Computed values

According to r2SCAN meta-GGA, a neutral Rh vacancy in Ge6 Rh7 Sc4 in No. 229 has a change of the net moment by a vacancy of 0.00 μB.
At the r²SCAN+rVV10 level, a neutral Te vacancy in In1 Rb1 Te2 in No. 140 shows a change of the net moment by a vacancy of 0.00 μB.
At the r2SCAN meta-GGA level, a neutral Zn vacancy in ordered Mg0.5Zn0.5Se0.5S0.5 in No. 156 shows a change of the net moment by a vacancy of 1.94 μB.
According to r²SCAN+rVV10, a neutral O vacancy in PbZnB2O5 in C2 has a change of the net moment by a vacancy of 0.00 μB.
According to r2SCAN meta-GGA, a neutral S vacancy in Ca1 Mg1 S2 in No. 166 has a change of the net moment by a vacancy of 0.00 μB.
According to r2SCAN meta-GGA, a neutral N vacancy in Ca2 Eu2 In2 N1 in No. 141 has a change of the net moment by a vacancy of 1.92 μB.
According to r2SCAN meta-GGA, a neutral S vacancy in ordered PbTe0.5S0.5 in No. 166 has a change of the net moment by a vacancy of 0.00 μB.
At the r2SCAN meta-GGA level, a neutral N vacancy in N5 Zr4 in No. 87 shows a change of the net moment by a vacancy of 0.88 μB.
According to r2SCAN meta-GGA, a neutral Ga vacancy in Ga3 Ru1 Y1 in No. 221 has a change of the net moment by a vacancy of 0.00 μB.
At the r2SCAN meta-GGA level, a neutral Se vacancy in Ag1 Ga1 Se4 Sn1 in No. 82 shows a change of the net moment by a vacancy of 0.00 μB.
At the r2SCAN meta-GGA level, a neutral Al vacancy in Y4RhAl in F-43m shows a change of the net moment by a vacancy of 0.04 μB.
At the r²SCAN+rVV10 level, a neutral La vacancy in La2 Pb1 Se4 in No. 122 shows a change of the net moment by a vacancy of 0.00 μB.
At the r2SCAN meta-GGA level, a neutral Ga vacancy in Ba3 Ga3 N5 in No. 15 shows a change of the net moment by a vacancy of 1 μB.
According to r²SCAN+U, a neutral O vacancy in Ag2 Ba1 Mn1 O8 V2 in No. 147 has a change of the net moment by a vacancy of 0.00 μB.
According to r²SCAN+rVV10, a neutral Ag vacancy in Ag3PbS4 in I-42m has a change of the net moment by a vacancy of 0.00 μB.
According to r2SCAN meta-GGA, a neutral N vacancy in Li1 N2 in No. 194 has a change of the net moment by a vacancy of 0.00 μB.